Simulation summary

amorphous SiO2 with 4.1 OH per nm², reaction OH* + MeSO3H → O3SMe* + H2O (MeSO3H = methanesulfonic acid), 1.45 nm² cell, gas at 10 Pa by transition-state theory on optB88-vdW//r2SCAN+rVV10 (remark: not checked against measurements; one patch of a glass that a learned potential made; the slab has a lower form) → Arrhenius activation energy of desorption of the gaseous product (250 °C) 0.27 eV, log10 of the rate constant of desorption of the gaseous product in s⁻¹ (250 °C) 12.4